First-principles data

formula; symmetry; system; measured; functional; remark; result
RbHClF; No. 31; -; -; G0W0 from r²SCAN; -; "minimum direct G0W0 band gap (r2SCAN starting point) 9.06 eV; direct QP gap minus fundamental QP gap (G_0W_0 from r2SCAN) 0.02 eV"
MgAg2Zn; No. 225; -; -; anisotropic Eliashberg theory in PBEsol; -; Tc (aniso. Eliashberg) 0.0 K
BaHfF6 (barium hexafluorohafnate); No. 148; -; -; HSE06, on the structure from r²SCAN; -; high-frequency dielectric constant (HSE06) 2.31
LiLa2FeO6; No. 148; -; -; r²SCAN+U; -; "density ρ 6.43 g/cc; energy above the convex hull of competing phases -29 meV atom⁻¹"
YAl2 (yttrium dialuminide); No. 194; -; -; PBEsol; -; atomic volume 19.9 Å³ per atom
NaYO2 (sodium yttrium oxide); No. 194; gap: G0W0; -; the Bethe-Salpeter equation (on r²SCAN's bands); -; "Bethe-Salpeter binding energy Eb of the first singlet exciton 0.559 eV; energy offset ΔE of the lowest optically bright exciton from the lowest singlet state 44 meV; energy of the first non-dark singlet exciton relative to the lowest singlet 44 meV; total oscillator strength of the lowest bright exciton 8.75 per nm³; f_osc (first bright exciton, optimal polarization) 13.1 per nm³; E(S1) − E(T1) 345.0 meV"
δ-molybdenum mononitride; No. 186; -; MoN (hexagonal): density 9.2 g/cm³ (298 K); r²SCAN; -; "density ρ 9.05 g/cc; energy above the convex hull of competing phases 37 meV atom⁻¹; N(EF) 0.35 per eV per atom"
SmCo2C2; No. 139; -; -; derived from VASP (r²SCAN) and from harmonic phonons (PBEsol); -; harmonic volumetric specific heat at 298 K calculated with PBEsol 2.83 MJ/(m³·K)
CaMgGe; No. 62; element: Ge; -; a learned potential, harmonic, on a structure that the potential relaxed and DFT didn't; -; "frequency of the softest zone-centre optic mode with a machine-learning interatomic potential (negative when imaginary) 96 1/cm; ω_max(Γ) (MLIP, no LO-TO splitting) 273 1/cm; MLIP-predicted frequency of the softest cell-doubling mode (negative for an unstable mode) 66 1/cm; most negative phonon frequency (MLIP, 0 if no imaginary modes) 0 1/cm; maximum phonon frequency (machine-learning potential) 288 1/cm; average phonon frequency from a machine-learning interatomic potential 173 1/cm"
MgTe (magnesium telluride); No. 194; -; MgTe (phase not stated): density 3.86 g/cm³ (hexagonal), cohesive energy 132 kcal/mol, or 2.86 eV per atom (four-coordinate structure); r²SCAN+rVV10; -; "density ρ 4.01 g/cc; energy above the convex hull of competing phases 85 meV atom⁻¹; cohesive energy 3.10 eV per atom"
ThPtIn; No. 189; -; -; r²SCAN; -; atomic volume 23.3 Å³ per atom
AuSnAs; No. 9; -; -; optB86b-vdW; -; "density ρ 8.75 g/cc; energy above the convex hull of competing phases 6 meV atom⁻¹"
LiSr2CoH6; No. 225; -; -; r²SCAN+rVV10; -; formation energy per atom -0.58 eV per atom
AgInGeSe4; No. 82; -; -; r²SCAN; without LO-TO splitting; highest Γ-point phonon frequency 288 1/cm
YMg3Bi3; R3m; -; -; r²SCAN; -; "density ρ 5.97 g/cc; energy above the convex hull of competing phases 47 meV atom⁻¹; cohesive energy 2.81 eV per atom"
GeTe3I2; No. 164; -; -; optB86b-vdW; -; formation energy per atom -0.12 eV per atom
AlOI (aluminium oxyiodide); No. 59; -; -; r²SCAN+rVV10; -; magnetization M 0.00 μ_B/atom
K2NiF4-type barium orthoplumbate; -; -; -; HSE06; -; formation energy per atom -2.00 eV per atom
Pr3Ga5O12; Pmc21; -; -; r²SCAN; -; formation energy per atom -2.62 eV per atom
ThIrSi; No. 194; -; -; r²SCAN with the coupling to phonons; -; linear specific heat coefficient at the r2SCAN level 21.67 mJ/(mol K²)
PdPtPo2; P-3m1; -; -; PBEsol with the coupling to phonons; -; electronic specific heat coefficient γ 8.21 mJ/(mol K²)
Y2P4O13; C2221; -; -; HSE06; -; calculated band gap 7.61 eV
TlCl (thallous chloride); No. 221; -; electronic permittivity 5.1 (square of refractive index); r²SCAN; -; r2SCAN electronic dielectric constant 5.11
Ga3AsTe2Br2; No. 156; -; -; HSE06; -; calculated band gap 1.65 eV